Simulation summary

Ca₂AlGeP (No. 11), neutral missing Ge atom, 30-atom simulation cell
functional: HSE06
calculated energy gap between occupied and unoccupied states: 0.451 eV